Simulation summary

## exchange reaction HfH2I2(g) + AlH3(g) → HfH3I(g) + AlH2I(g)
collision-limit rate theory on r2SCAN-D4//ωB97X-D3(BJ) results
remark: not checked against measurements; no saddle was found, and the real rate may be far lower; the pair may be trapped as a complex
log10 of an upper bound on the rate constant in cm³ molecule⁻¹ s⁻¹ (100 °C, high-pressure limit): -16.2
log10 of an upper bound on the rate constant in cm³ molecule⁻¹ s⁻¹ (200 °C, high-pressure limit): -14.6
log10 of an upper bound on the rate constant in cm³ molecule⁻¹ s⁻¹ (300 °C, high-pressure limit): -13.5
log10 of an upper bound on the rate constant in cm³ molecule⁻¹ s⁻¹ (400 °C, high-pressure limit): -12.7

## decomposition of CH3OH* to CH2OH* + H* over Ru(0001) in the presence of coadsorbed cyclopentadienyl (Cp) at 1.9 nm⁻², 1.59 nm² surface supercell
harmonic transition-state theory on rev-vdW-DF2 results
remark: this method missed its lab check on clean surfaces' barriers
log10 of the forward rate constant in s⁻¹ (200 °C): 6.2
log10 of the forward rate constant in s⁻¹ (300 °C): 7.3
log10 of the forward rate constant in s⁻¹ (400 °C): 8.0
log10 of the backward rate constant in s⁻¹ (300 °C, per site at unit coverages): 5.2

## 4H-SiC [P63mc], Be on Si's site next to vanadium (V, which isn't a vacancy) on Si's site, 4H polytype, charge 0, spin 1/2, on the hexagonal site of Si and the quasi-cubic site of Si, about C1 symmetry, nucleus: Si with 4 C at 1.86 to 1.90 Å, 1.86 Å from the atom with the most spin, the 2nd highest in isotropic coupling's size of 3 such
DD-PBE0 on HSE06 geometries results
remark: the isotropic part lacks core polarization
isotropic ²⁹Si hyperfine coupling a: 22.4 MHz
axial ²⁹Si hyperfine coupling b (A∥ = a + 2b): 0.62 MHz

## gas-phase dissociative electron attachment e⁻ + LaCp2H → LaCpH⁻ + Cp
PBE0-D3(BJ)//ωB97X-D3(BJ) results
remark: not checked against measurements
thermochemical threshold energy at 0 K: 3.64 eV

## clean Pt(111), surface Pt atom (bonded to H and 9 Pt; level with the adsorbate-free surface's top heavy atom; one of 3 alike) beside the adsorbed product of the step GeH4 → GeH3* + H*, surface concentration Γ = 0.94 nm⁻²
r2SCAN+rVV10 results
remark: the program warned about the relaxation's electronic state; the product may have lower forms
bond length Pt-H: 1.85 Å
shortest bond length Pt-Pt: 2.74 Å
longest bond length Pt-Pt: 2.85 Å

## α-Al2O3 [R-3c], Si-on-Al substitution paired with a C-on-O substitution, charge +1, spin 1, about C1 symmetry, nucleus: Al with 5 O at 1.81 to 1.99 Å and 1 C at 2.18 Å, 2.18 Å from the atom with the most spin
DD-PBE0 on HSE06 geometries results
remark: the isotropic part lacks core polarization
isotropic ²⁷Al hyperfine coupling a: 27.1 MHz
axial ²⁷Al hyperfine coupling b (A∥ = a + 2b): 6.38 MHz

## BN, primary B recoil, hexagonal BN structure, bonded to 3 N, 192-atom cell at 0 K, at r2SCAN+rVV10's lattice, kicked about 3° off [10-10], 59° from pointing at a bonded neighbour, on a line that passes 0.1 Å from the N atom 2.9 Å ahead
r2SCAN molecular dynamics results
farthest excursion of the struck atom (after a recoil of 11.9 eV): 1.44 Å
farthest excursion of the struck atom (after a recoil of 14.3 eV): 1.58 Å
farthest excursion of the struck atom (after a recoil of 17.2 eV): 1.70 Å
farthest excursion of the struck atom (after a recoil of 20.6 eV): 1.79 Å
farthest excursion of the struck atom (after a recoil of 24.8 eV): 1.88 Å
farthest excursion of the struck atom (after a recoil of 29.7 eV): 1.96 Å

## reaction SiH4* + Cl* → SiH3* + HCl* on Si-terminated CoSi2(111) precovered with 9.9 Cl per nm², 1.12 nm² surface supercell
harmonic transition-state theory on optB88-vdW//rev-vdW-DF2 results
remark: the same calculation in rev-vdW-DF2 missed its lab check on clean surfaces' barriers; the surface itself rearranges; the layer rearranges into a lower form than its reference; an adsorbed state may be short-lived; the layer has a lower arrangement that the search missed; the barrier may be too high, as the path starts above the reactants' lowest state; the layer rearranges into a higher form than its reference, and a lower one may exist; may include a further rebuilding of the surface
log10 of the backward rate constant in s⁻¹ (300 °C, per site at unit coverages): -3.6

## amorphous InGaZnO4 with 6.9 OH/nm², band of the bend of OH bonded to Al and In (the higher in wavenumber of 2 such; one mode per cell) at the reacting site after the step O-H* + AlMe3 → O-AlMe2* + CH4, 1.2 nm² supercell
DFT-PBEsol results
remark: such values missed their lab check in r2SCAN+rVV10; one small patch, and a learned potential made the glass; the product may have lower forms
harmonic wavenumber: 784 cm-1

## bilayer of BiTeCl (Te-Bi-Cl from the bottom) on BiTeCl (Cl-Bi-Te from the bottom) in AcB AcB stacking, stacking written from the bottom layer up, anion sites capitalized
optB86b-vdW results
remark: not checked against measurements
interlayer shear mode of rigid layers: 16.2 cm-1
interlayer breathing mode of rigid layers: 23.2 cm-1

## the first transition state in the aqueous cleavage of the Si-Si bond of SiH2F-SiH3 (a cluster model of silicon) by HF2⁻ with NH4⁺, 3 further explicit waters, etchant at 1 mol/L, its parts already together, associative path; at this point: Si-F forms and 2 H transfers
ωB97M-V/SMD//B3LYP-D4 results
Si-Si Wiberg bond order (bond to the leaving group): 0.98
intrinsic atomic orbital charge on the central Si: 0.89 e
intrinsic atomic orbital charge on the leaving Si: 0.36 e
Si-F Wiberg bond order (forming bond): 0.13

## tetragonal ZrSiO4 [I4_1/amd], N-on-O substitution paired with a La-on-Zr substitution, ground-state configuration in each charge state
DFT-HSE06 results
remark: the spin is unsure; the pair may not be bound; not checked against measurements
transition level above valence band (0/-1): 2.07 eV
pressure coefficient of the transition level's height above the valence band (0/-1): 0 meV/GPa
pressure coefficient of the transition level's depth below the conduction band (0/-1): 28 meV/GPa